Calculated properties

When NbO$_{6}$V$_{2}$ [P1, no. 1] (temperature: 600 K) is calculated with r²SCAN+U, the frequency at 50% cumulative lattice thermal conductivity for 100 nm grains is 98 cm-1 and the frequency at 90% cumulative lattice thermal conductivity for 100 nm grains is 339 cm-1. We ran r²SCAN on Al$_{2}$CNb$_{3}$ [P4$_{1}$32, no. 213] (temperature: 300 K) and found that its frequency below which phonons contribute 50% of κ$_{L}$ is 91 cm-1 and its frequency below which phonons contribute 90% of κ$_{L}$ is 165 cm-1. We ran r²SCAN + spin-orbit coupling on hole carriers in Ba$_{2}$GeO$_{6}$Zr [Fm$\bar{3}$m, no. 225] and found that its Seebeck coefficient at 600 K and a carrier concentration of 1e+18 cm⁻³ is 816 μV/K, its Seebeck coefficient at 600 K and a carrier concentration of 1e+19 cm⁻³ is 618 μV/K, its Seebeck coefficient at 600 K and a carrier concentration of 1e+20 cm⁻³ is 420 μV/K and its Seebeck coefficient at 600 K and a carrier concentration of 1e+21 cm⁻³ is 224 μV/K. When hole carriers in NbO$_{6}$SbTi [P$\bar{1}$, no. 2] is calculated with HSE06 + spin-orbit coupling, the Seebeck coefficient at 300 K and a carrier concentration of 1e+18 cm⁻³ is 574 μV/K, the Seebeck coefficient at 300 K and a carrier concentration of 1e+19 cm⁻³ is 376 μV/K, the Seebeck coefficient at 300 K and a carrier concentration of 1e+20 cm⁻³ is 186 μV/K and the Seebeck coefficient at 300 K and a carrier concentration of 1e+21 cm⁻³ is 48 μV/K. We ran r²SCAN on AlPSi [R3m, no. 160] and found that its vibrational contribution to the free energy at 50 K is 59 meV per atom, its vibrational contribution to the free energy at 100 K is 57 meV per atom, its vibrational contribution to the free energy at 200 K is 49 meV per atom, its vibrational contribution to the free energy at 298 K is 32 meV per atom, its vibrational contribution to the free energy at 600 K is -57 meV per atom and its vibrational contribution to the free energy at 1000 K is -232 meV per atom. When NiHfCl6 [P-31c] (at 300 K) is calculated with r²SCAN+U+rVV10, the third-order force as a percentage of the second-order force for classical thermal displacements is 19, the four-phonon percentage of the total scattering rate of heat-carrying phonons is 11 and the percentage contribution of tunneling to thermal conductivity is 5. When Na3NiF6 [P21/c] is calculated with r²SCAN+U, the rms vibrational amplitude of Na in the a direction at 298 K is 0.125 Å, the root-mean-square displacement of sodium atoms along b at 298 K is 0.114 Å, the root-mean-square displacement of sodium along the c axis at 298 K is 0.139 Å, the rms vibrational amplitude of Ni in the a direction at 298 K is 0.087 Å, the root-mean-square displacement of nickel atoms along b at 298 K is 0.083 Å and the root-mean-square displacement of nickel along the c axis at 298 K is 0.089 Å. We ran r²SCAN on gold(III) phosphate [C2/c, no. 15] (temperature: 300 K) and found that its median velocity of phonons carrying heat along the best-conducting direction is 2.3 km s⁻¹ and its median τ$_{ph}$ (heat carriers, highest-κ direction) is 33 ps.